Calculated properties

formula & symmetry & system & method & distance between the Si-O neighbours that the load stretches most (at 6% biaxial strain) [Å] & distance between the Si-O neighbours that the load stretches most (at 6.2% biaxial strain) [Å] & distance between the Si-O neighbours that the load stretches most (at 6.5% biaxial strain) [Å] & distance between the Si-O neighbours that the load stretches most (at 7% biaxial strain) [Å] & distance between the Si-O neighbours that the load stretches most (at 8% biaxial strain) [Å] & distance between the Si-O neighbours that the load stretches most (at 10% biaxial strain) [Å] \\
\hline
SiO2 & P3121 & α-quartz structure, in biaxial tension in (10-10), equal strains in the plane, free along its normal & r2SCAN & 1.630 & 1.633 & 1.635 & 1.639 & 1.647 & 1.665 \\